First-principles data

C on Ga's site with added H near the interface of Si3N4 on the polar faces of GaN, 0.5 Å into the GaN from interface 1, the Ga face, (0001), of GaN against Si3N4; TASK (remark: one site in one model; a metastable level in HSE06; includes a wider rearrangement of the stack; the same calculation in HSE06 missed its lab check); Et − Ev (+2/+1), GaN 1.70 eV; Et − Ev (+1/0), GaN 1.69 eV
P42/nmc Hf0.5Zr0.5O2 containing 3.12 cation% La, 3.12 cation% Gd and compensating vacancies on 1.56% of O sites, stress-free, one quasi-random Hf15Zr15LaGdO63 cell; LDA (remark: the same calculation in r2SCAN+rVV10 missed its lab check; the tetragonal cell is distorted, and is tetragonal only on average); energy difference from the polar Pca2_1 phase, E − E(Pca2_1) 8.5 meV per formula unit
reaction Ir(EtCp)(CO)2* → Ir(EtCp)(CO)* + CO* on Ir(111) precovered with 7.4 O per nm², 1.61 nm² cell; harmonic transition-state theory on RPBE//rev-vdW-DF2 (remark: the saddle has no imaginary mode on a rigid slab; may be too fast, as any rise to the separated fragments isn't counted; the reactant is unbound in this method, so this means little); log10 of the rate constant of the forward reaction in s⁻¹ at 200 °C 8.2; log10 of the rate constant of the forward reaction in s⁻¹ at 300 °C 9.0; log10 of the rate constant of the forward reaction in s⁻¹ at 400 °C 9.6
SiH2Cl–H bond-breaking step SiH3Cl* → SiH2Cl* + H* on Si-terminated t-MoSi2(112) with 1.8 C6H6 nm⁻² preadsorbed, 1.65 nm² cell; RPBE//rev-vdW-DF2 (remark: DFT didn't follow the whole path; the clean surface's cell may differ in width); change in apparent activation energy relative to the clean surface, both measured from the gas phase 0.21 eV
interstitial N2 in amorphous Ga-Zn-O (Ga:Zn = 2:1); HSE06 (remark: a learned potential made the glass; not checked against measurements; a lower hop is often missed; one hop doesn't show how mobile it is); standard deviation across sites next to voids of the minimum single-jump diffusion barrier of N2 (q = 0) 0.52 eV
Mo_Al point defect close to the interface of amorphous Al2O3 on amorphous InGa3Zn2O8, 0.0 Å into the amorphous InGa3Zn2O8 from interface 1, at a site bonded to 5 O; HSE06 (remark: one site in one model; this method missed its lab check); a_iso (95Mo, atom with the most spin, q = +2) 80.1 MHz
amorphous In-Ga oxide (In:Ga = 1:1), In atom (bonded to 6 O; 3.77 Å from the defect) at an O vacancy with one H 2.1 Å away (charge -1; as H on metal; the missing O was bonded to 3 Ga; the metals nearest to the vacant site are Ga at 1.7 Å, In at 1.7 Å, Ga at 2.7 Å, Ga at 3.3 Å and Ga at 3.4 Å); r2SCAN (remark: not checked against measurements; a learned potential made the glass; metals trap two of the electrons, and in HSE06 such forms are almost never as stable as charge +1; includes a lasting rearrangement of the glass; without the cell's charged background, about 0.2 eV higher per unit of positive charge; with the core hole its sign may differ); initial-state In 1s core-level shift (CLS) from the mean In binding energy in the defect-free film -0.32 eV; initial-state contribution to the In 1s binding energy shift, referenced to the same atom with no defect present -0.05 eV
amorphous Ga-Zn oxide (Ga:Zn = 1:1), O atom (bonded to 2 Ga and 1 Zn; 3.17 Å from the defect) at an O vacancy holding two H (charge 0; as two H on metals; the missing O was bonded to 2 Ga and 1 Zn; nearest metals Ga at 1.8 Å, Zn at 2.0 Å, Zn at 3.0 Å, Zn at 3.1 Å and Ga at 3.2 Å); r2SCAN (remark: not checked against measurements; a learned potential made the glass; includes a lasting rearrangement of the glass; with the core hole its sign may differ); initial-state O 1s core-level shift (CLS) from the mean O binding energy in the defect-free film 0.16 eV; initial-state contribution to the O 1s binding energy shift, referenced to the same atom with no defect present -0.05 eV